First-principles data

A bromine atom occupying a tellurium lattice site (Br$_{\mathrm{Te}}$) in Cs$_2$Te$_3$ (space group Cmc2$_1$) (site 8b at 0.25 0.33 0.85) was studied in HSE, where its (+1/0) CTL above the VBM equals 0.67 eV, its (+1/0) CTL below the CBM equals 0.50 eV, its (0/−1) CTL above the VBM equals 0.95 eV and its (0/−1) CTL below the CBM equals 0.22 eV.
F on Te's site in BiIn3Te6 (space group P21/m) (site 2e at 0.21 0.25 0.57) was studied in HSE, where its (+1/0) CTL above the VBM equals 0.24 eV and its (+1/0) CTL below the CBM equals 0.00 eV.
Li on Cd's site in CdZnSe2 (space group P3m1) was studied in HSE, where its (0/−1) CTL above the VBM equals 0.11 eV and its (0/−1) CTL below the CBM equals 1.65 eV.
V on Mg's site in MgSO4 (space group Pnma) was studied in HSE, where its (+2/+1) CTL above the VBM equals 0.75 eV, its (+2/+1) CTL below the CBM equals 7.09 eV, its (+1/0) CTL above the VBM equals 3.21 eV, its (+1/0) CTL below the CBM equals 4.63 eV, its (0/−1) CTL above the VBM equals 7.61 eV and its (0/−1) CTL below the CBM equals 0.23 eV.
Al on Be's site in Ag2BeSiSe4 (space group I-4) was studied in HSE, where its (+1/0) CTL above the VBM equals 2.41 eV and its (+1/0) CTL below the CBM equals 0.03 eV.
Interstitial H in GaAl3N4 (space group Pmn21) was studied in DD-RSH-CAM, where its (+1/−1) CTL above the VBM equals 3.73 eV and its (+1/−1) CTL below the CBM equals 2.00 eV.
Ca on Sn's site in rutile SnO2 (space group P42/mnm) was studied in PBE0, where its (+1/0) CTL above the VBM equals 0.68 eV, its (0/−1) CTL above the VBM equals 1.28 eV and its (−1/−2) CTL above the VBM equals 1.55 eV.
Within r2SCAN+rVV10 with HSE06 band edges, Si on P's site in In3AsP2 (space group Cc) (site 4a at 0.38 0.25 0.63) is found to have a (0/−1) CTL above the VBM of 0.03 eV and a (0/−1) CTL below the CBM of 1.04 eV.
A nitrogen atom occupying an oxygen lattice site (N$_{\mathrm{O}}$) in Hf$_7$TiO$_{16}$ (space group P1) (site 1a at 0.88 0.13 0.76) was studied in r2SCAN with HSE06 band edges (remark: further charges may be stable), where its (+3/+2) CTL above the VBM equals 1.34 eV, its (+3/+2) CTL below the CBM equals 3.40 eV, its (+2/−1) CTL above the VBM equals 1.48 eV and its (+2/−1) CTL below the CBM equals 3.27 eV.
C on Sb's site in ZrRhSb (space group F-43m) was studied in HSE (remark: further charges may be stable), where its (+3/+1) CTL above the VBM equals 0.09 eV, its (+3/+1) CTL below the CBM equals 1.45 eV, its (+1/0) CTL above the VBM equals 0.24 eV, its (+1/0) CTL below the CBM equals 1.30 eV, its (0/−1) CTL above the VBM equals 0.27 eV and its (0/−1) CTL below the CBM equals 1.27 eV.
A manganese atom occupying a zinc lattice site (Mn$_{\mathrm{Zn}}$) in Cd$_3$ZnO$_4$ (space group Pmn2$_1$) was studied in HSE (remark: further charges may be stable), where its (+2/+1) CTL above the VBM equals 0.45 eV and its (+2/+1) CTL below the CBM equals 0.85 eV.
Within HSE, an aluminum-site vacancy (V$_{\mathrm{Al}}$) in Ga$_4$AlSb$_5$ (space group R3m) (remark: further charges may be stable) is found to have a (−2/−3) CTL above the VBM of 0.76 eV and a (−2/−3) CTL below the CBM of 0.20 eV.